## Ni lattice-matched in-plane to an Ir(111) substrate
RPBE results
remark: the same calculation in r2SCAN+rVV10 missed its lab check on wetting
ΔE per atom for adding monolayer 1 from unstrained bulk metal (< 0 for wetting): 0.01 eV
energy change per atom on transferring metal from its unstrained bulk to monolayer 2: 0.09 eV
energy change per atom on transferring metal from its unstrained bulk to monolayer 3: 0.17 eV
Δγ for the first monolayer, bulk-metal reference: 0.03 J/m²
adsorption energy per atom of the first monolayer, free-atom reference (positive = exothermic): 4.12 eV
energy per atom to bury the first monolayer beneath the top substrate layer: -0.02 eV